Computed values

Q: What does r2SCAN give for a Zn atom (bonded to 4 O; 2.97 Å from the defect) at an O vacancy holding one H (charge -1; as H on metal; the missing O was bonded to 1 In, 1 Ga and 1 Zn; nearest metals Zn at 1.8 Å, In at 2.4 Å, Ga at 2.8 Å, In at 2.9 Å and Zn at 3.0 Å) in amorphous InGaZnO4 of low density (5.53 g/cm³) (remark: not checked against measurements; a learned potential made the glass; metals trap two of the electrons, and in HSE06 such forms are almost never as stable as charge +1; includes a lasting rearrangement of the glass; without the cell's charged background, about 0.2 eV higher per unit of positive charge; with the core hole its sign may differ)?
A: The ΔEB(Zn 1s, initial state) with respect to the pristine-film Zn average is 0.16 eV and the initial-state contribution to the Zn 1s binding energy shift, referenced to the same atom with no defect present is 0.03 eV.